When orthorhombic Mg2IrRhZn4 (No. 38) is calculated with HSE06, the energy of formation is -0.3 eV per atom.
We ran PET-OMat-S+D3(BJ) (machine-learned potential) on trigonal In7GaN5As3 (No. 156) (remark: without LO-TO splitting) and found that its top optical phonon is 545 cm⁻¹.